We ran EAM (force field) on Cu₃Fe₅ (space group #139) and found that its lowest optical phonon at the zone centre (negative if imaginary) is 77.93 cm⁻¹.